Si0.5Ge0.5 (100) (2×1) dimer-reconstructed surface, one H per dimer atom, partly Cl-substituted (0.8 Cl/nm² in place of H), recoil ejection of SiCl from the surface, COM kick to SiCl along the outward normal, E_recoil = 8.045 eV, 3 Si-Ge bonds to slab, group's Si at depth 1.94 Å from topmost atom, A_cell = 1.22 nm², T = 0 K, one run by r²SCAN molecular dynamics => normal kinetic energy of SiCl at 10.32 fs 7.14 eV, normal kinetic energy of SiCl at 23.74 fs 4.92 eV, normal kinetic energy of SiCl at 36.56 fs 3.34 eV, normal kinetic energy of SiCl at 54.16 fs 2.33 eV, normal kinetic energy of SiCl at 73.96 fs 1.66 eV, normal kinetic energy of SiCl at 98.16 fs 1.14 eV